DFT results

compound; symmetry; case; theory; remark; result; experiment
IrCo2AlGa2; No. 107; -; HSE03; doubtful; atomic volume 13 A^3/atom; -
MgGa2SnO6; No. 164; -; DD-RSH-CAM+SOC; -; calculated energy band gap 3.5 eV; -
RbSnInBr2Cl4; C2; -; PBEsol; doubtful: the cell and its end members may not have kept one structure; enthalpy of mixing ΔH_mix from the P312 end members RbSnInCl6 and RbSnInBr6 -0.723 meV/atom; -
Pb2SnS2Te; No. 164; -1.2% uniaxial strain along [0001]; r²SCAN; -; atomic volume 28 A^3/atom; -
CaPd3B; P4mm; -; PBEsol; -; "electronic DOS in a window of about ±0.2 eV centered on the Fermi energy 0.377 states/eV per atom; Voigt–Reuss–Hill shear modulus 26.85 GPa; Hill Young's modulus EH 75.75 GPa; C11 202.5 GPa; C12 102.8 GPa; C13 115.7 GPa"; -
ordered Sn0.125Si0.875; No. 38; +0.75% uniaxial strain along [001]; WC; -; calculated energy band gap 0.2 eV; -
LaPtIn3; No. 107; +1% biaxial strain in the (001) plane; r²SCAN; -; "electronic DOS in a window of about ±0.2 eV centered on the Fermi energy 0.457 states/eV per atom; ΔE vs. the undeformed cell -0.054 meV/atom; mean in-plane stress (negative in compression) -0.040 GPa"; -
Sn2SiC3; No. 44; -; HSE06; doubtful: it includes the strain energy of another functional's geometry; E_f 0.5 eV/atom; -
LaTiBiO6; No. 149; on the lattice of LaZrBiO6; PBEsol; without LO-TO splitting; highest Γ-point phonon frequency 586 cm⁻¹; -
ordered AlSe0.25S0.75; No. 8; on the lattice of Ga4SeS3; HSE06+D3(BJ); -; wavenumber of the lowest-lying optical phonon at the Brillouin zone centre (negative if imaginary) 72.74 cm⁻¹; -
NaLi2BiCl6; No. 146; -; PET-OMat-S (machine-learned potential); -; E_f -1.7 eV/atom; -
RbSiH2; C2; +2% biaxial strain in the (100) plane, other dimensions held; HSE03; -; calculated smallest valence-to-conduction band gap at the same k-point 2.768 eV; -
FePt2Ni; No. 123; -; r²SCAN; without LO-TO splitting; highest Γ-point phonon frequency 230 cm⁻¹; -
Ni2GeO4; No. 227; at 4 GPa; PBEsol; -; highest spin magnetic moment among all atomic sites 1.559 Bohr magnetons; Ni2GeO4 (spinel, Fd-3m) at ambient pressure: ordered moment = 2.2 μB (for Ni, neutron diffraction)
In6P5Sb; No. 156; -; PET-OMat-S (machine-learned potential); -; "Voigt–Reuss–Hill shear modulus 26.26 GPa; Hill Young's modulus EH 67.46 GPa; C11 86.71 GPa; C12 36.68 GPa; C13 29.30 GPa; C33 105.6 GPa"; -
ScInZr2C4; No. 65; -; HSE06; -; electronic DOS in a window of about ±0.2 eV centered on the Fermi energy 0.439 states/eV per atom; -
Ag2MnSbS4; No. 121; -; HSE06; -; calculated energy band gap 0.0 eV; -
ordered TiW0.5Mo0.5SSe3; No. 25; -; vdW-DF-cx; doubtful: it includes the strain energy of another functional's geometry; enthalpy of mixing ΔH_mix from the Pmm2 end members W3MoS2Se6 and Ti3MoS2Se6 38.18 meV/atom; -
Sc2Te; No. 194; -; PET-MAD-S 1.6 (machine-learned potential); -; "Voigt–Reuss–Hill shear modulus 31.66 GPa; Hill Young's modulus EH 80.16 GPa; C11 85.03 GPa; C12 30.41 GPa; C13 44.05 GPa; C33 120.5 GPa"; -
ordered Hg0.25Mg0.75Se0.75Te0.25; No. 156; -; mTASK; -; harmonic average of the effective mass of holes over crystal directions 0.339 m_e; -
Hg2Sn2Bi3As; No. 5; -; HSE06; -; electronic DOS in a window of about ±0.4 eV centered on the Fermi energy 0.094 states/eV per atom; -
cubic TiAl3; -; +1% biaxial strain in the (001) plane, other dimensions held; PET-MAD-S 1.6 (machine-learned potential); -; "ΔE vs. the undeformed cell 2.056 meV/atom; mean in-plane stress (negative in compression) 2.127 GPa"; -
Rh2LiSi2; No. 127; on the lattice of Rh2PdSi2; HSE06; -; calculated energy band gap 0.0 eV; -
KInW2O8; P-3m1; -; PBEsol; -; static relative permittivity 7; -
Cd2ZnTe3; No. 156; -; SevenNet-0 (machine-learned potential); -; wavenumber of the lowest-lying optical phonon at the Brillouin zone centre (negative if imaginary) 27.52 cm⁻¹; -
ordered Hf0.5Zr0.5S1.5Te0.5; No. 156; -0.75% biaxial strain in the (0001) plane; optB88-vdW; -; atomic volume 24 A^3/atom; -
Sn2CGe; No. 186; -3.6% biaxial strain in the (10-10) plane; OFR2; -; electronic DOS in a window of about ±0.2 eV centered on the Fermi energy 0.170 states/eV per atom; -
BCl3; No. 176; at 4 GPa; DD-r2SCANH; -; calculated smallest valence-to-conduction band gap at the same k-point 7.814 eV; -
SnGe2C; No. 160; -; LDA; -; wavenumber of the lowest-lying optical phonon at the Brillouin zone centre (negative if imaginary) 79.36 cm⁻¹; -
CrFe2Pd2; No. 139; -; HISS; doubtful: the cell isn't fully relaxed; "electronic DOS in a window of about ±0.2 eV centered on the Fermi energy 0.400 states/eV per atom; spin polarization near EF -34.94 %; highest spin magnetic moment among all atomic sites 4.140 Bohr magnetons"; -
RbMg4Sb3; No. 123; -; LC-ωPBE+SOC; -; "calculated smallest valence-to-conduction band gap at the same k-point 5.304 eV; Voigt–Reuss–Hill shear modulus 13.40 GPa; Hill Young's modulus EH 34.17 GPa; C11 71.40 GPa; C12 10.06 GPa; C13 9.33 GPa"; -
Zn5SnSi; No. 123; -; SevenNet-0 (machine-learned potential); -; atomic volume 18 A^3/atom; -